MgPdInSn (#156) was studied in r2SCAN meta-GGA, where its heat of formation equals -0.37 eV atom⁻¹. Within r²SCAN+rVV10, Rb5GaBr6 (C2/m) is found to have a heat of formation of -1.72 eV atom⁻¹. RbAg₂Hg₂F₇ (#71) was studied in r2SCAN meta-GGA, where its heat of formation equals -1.64 eV atom⁻¹. YbB₂O₄ (#60) was studied in r2SCAN meta-GGA, where its heat of formation equals -2.85 eV atom⁻¹. Within r2SCAN meta-GGA, HfTiMnIn (#99) is found to have a heat of formation of -0.18 eV atom⁻¹. C₅H₅CoN₂S₂ (#14) was studied in r²SCAN+rVV10, where its heat of formation equals 0.13 eV atom⁻¹. Zr4ZnSi (P4/mcc) was studied in r2SCAN meta-GGA, where its heat of formation equals -0.50 eV atom⁻¹. Within r2SCAN meta-GGA, CaMgZn (P-62m) is found to have a heat of formation of -0.21 eV atom⁻¹. Within r²SCAN+rVV10, Y₂HfS₅ (#63) is found to have a heat of formation of -2.09 eV atom⁻¹. Within r²SCAN+U, Na₂Cr(CO₃)(SO₄) (#11) is found to have a heat of formation of -1.85 eV atom⁻¹. Ba₂Pt₄In₃ (#64) was studied in r2SCAN meta-GGA, where its heat of formation equals -0.74 eV atom⁻¹. RaLa₂H₈ (#71) was studied in r2SCAN meta-GGA, where its heat of formation equals -0.62 eV atom⁻¹. ZrI₅ (#2) was studied in r²SCAN+rVV10, where its heat of formation equals -0.82 eV atom⁻¹. TlIrF₆ (#166) was studied in r2SCAN meta-GGA, where its heat of formation equals -1.83 eV atom⁻¹. TaIr2Cu (I4/mmm) was studied in r2SCAN meta-GGA, where its heat of formation equals -0.50 eV atom⁻¹. Y6P2Te3Se (C2/m) was studied in r²SCAN+rVV10, where its heat of formation equals -1.83 eV atom⁻¹.